DFT results

According to DFT (r2SCAN), a Zn atom (bonded to 5 O; to 4 O without the defect; 2.53 Å from the defect) at interstitial H (charge -1; as a hydroxyl; nearest metals Ga at 2.5 Å, Zn at 2.5 Å, Zn at 2.5 Å, Ga at 3.0 Å and Ga at 3.0 Å) in amorphous Ga-Zn oxide (Ga:Zn = 2:1) (remark: not checked against measurements; a learned potential made the glass; metals trap two of the electrons; includes a lasting rearrangement of the glass; without the cell's charged background, about 0.2 eV higher per unit of positive charge; with the core hole its sign may differ) has an initial-state Zn 1s binding-energy shift (relative to its element's mean in the defect-free film) of -0.16 eV and an initial-state Zn 1s binding-energy shift (relative to the same atom without the defect) of -0.41 eV.